Computed values

## bare (0001) surface of β-Si3N4 in a reconstructed form, one impact of a neutral 5 eV Cl atom, incident along the normal, aimed at a point 0.1 Å from the highest Si atom, on a line that passes 0.10 Å from Si 0.6 Å below the top and 1.66 Å from N at the top, slab at 0 K, at the moment of the greatest force on the projectile
r2SCAN+rVV10 on r2SCAN geometries results
remark: not checked against measurements; one trajectory, not a mean
P.E. w.r.t. the resting slab and a non-interacting projectile: 2.73 eV

## amorphous form of InGaZnO4, O atom (bonded to 3 In and 1 Zn; 3.88 Å from the defect) at an O vacancy holding one H (charge -1; as H on metal; the missing O was bonded to 2 In and 2 Zn; nearest metals Zn at 1.8 Å, Zn at 2.0 Å, In at 2.1 Å, In at 2.6 Å and Zn at 3.8 Å)
HSE06 on r2SCAN geometries results
remark: such values missed their lab check; a learned potential made the glass; it may ionize in a larger cell; metals trap two of the electrons, and in HSE06 such forms are almost never as stable as charge +1
¹⁷O quadrupolar coupling constant C_Q: -2.39 MHz

## adsorbed Co(CH2CHCH)(CO)3 on Co/Si-terminated CoSi2(110)
optB88-vdW//rev-vdW-DF2 results
remark: the same calculation in rev-vdW-DF2 missed its lab check
formation energy relative to Co(s), CH4(g), H2O(g) and H2(g): 7.04 eV

## non-crystalline In–Ga–Zn oxide with [In]:[Ga]:[Zn] = 4:1:1, O atom (bonded to 2 In and 2 Zn; 2.94 Å from the defect) at an O vacancy with one H 4.1 Å away (charge -1; as H on metal; the missing O was bonded to 3 In and 1 Ga; the metals nearest to the vacant site are In at 1.6 Å, In at 1.7 Å, In at 2.5 Å, In at 3.3 Å and In at 3.4 Å)
DFT (r2SCAN) results
remark: such values missed their lab check; a learned potential made the glass; it may ionize in a larger cell; metals trap two of the electrons, and in HSE06 such forms are almost never as stable as charge +1
¹⁷O quadrupolar coupling constant C_Q: -1.96 MHz
asymmetry parameter η of the electric field gradient tensor: 0.44

## O vacancy near the interface of orthorhombic Hf0.5Zr0.5O2(100) on amorphous Al2O3, 0.1 Å into the orthorhombic Hf0.5Zr0.5O2 from interface 2, at a site bonded to 1 Al + 1 Hf + 1 Zr
hybrid DFT (HSE06) results
remark: one site in one model; this method missed its lab check
isotropic 91Zr hyperfine splitting constant of the atom bearing the most spin density, in the +1 charge state: -80.5 MHz

## cubic BP (boron phosphide) in F-43m, fully relaxed (111)[-1-12] shear deformation
DFT (r2SCAN) results
remark: not checked against measurements
γ_eng at τ_peak: 26.2 %

## the reaction hfac* → CF3C(O)CC(CF3)O* + H* on Ir(100), hfac: hexafluoroacetylacetonate
RPBE//rev-vdW-DF2 results
intrinsic activation energy of the surface step, from the adsorbed reactant: 0.89 eV

## rutile (titanium dioxide), Y_Ti defect, charge 0, spin 1/2, about C1 symmetry, nucleus: O with 2 Ti at 1.89 to 1.90 Å and 1 Y at 2.18 Å, 2.67 Å from the atom with the most spin
DD-PBE0 on HSE06 geometries results
isotropic hyperfine interaction with the oxygen-17 nucleus: -3.93 MHz
anisotropic ¹⁷O hyperfine coupling constant b (A∥ = a + 2b): -5.35 MHz
eQV_zz/h at the ¹⁷O nucleus: -1.48 MHz
N↑ − N↓ in the atom's Voronoi cell: 0.030 electrons

## Cl-modified TiN(100) (5.6 Cl nm⁻² added to the bare surface), recoil ejection of TiCl from the surface, COM kick to TiCl along the outward normal, E_recoil = 8.294 eV, 5 Ti-N bonds to slab, group's Ti at depth 2.25 Å from topmost atom, A_cell = 0.71 nm², T = 0 K, one run
r2SCAN molecular dynamics results
TiCl center-of-mass kinetic energy along the surface normal at 157.31 fs: 0.63 eV

## monoclinic zirconia, Nb_Zr defect, Q = -1, S = 1, ~C1
DD-PBE0 on HSE06 geometries results
spin population summed over all Nb atoms: 1.45 electrons
spin population summed over all O atoms: 0.41 electrons
spin population summed over all Zr atoms: 0.14 electrons

## SiHMe3 adsorbed on hydroxylated bixbyite Y2O3(111), with 3.1 bridging OH per nm², coverage 0.52 per nm², reacted: split into SiC3H9 (on O) and H (on Y), 1 Si-H bond opened
r2SCAN+rVV10 results
remark: not checked against measurements; other products may be lower
adsorption energy of the reacted state relative to the gas-phase molecule (negative if exothermic): -1.29 eV

## the aqueous equilibrium [Ce(H2O)8]³⁺ + SO3²⁻ ⇌ [Ce(SO3)(H2O)7]⁺ + H2O, ligand, in any protonation state: sulfite
r2SCAN-D4/SMD//B3LYP-D4 with 12 explicit outer waters results
remark: the same calculation in ωB97M-V/SMD missed its lab check; the method's mean absolute error on like measurements is 2.9 log units; Ce's f orbital was held fixed, which can move it by several kJ/mol
log10 of the stability constant at 25 °C: 6.3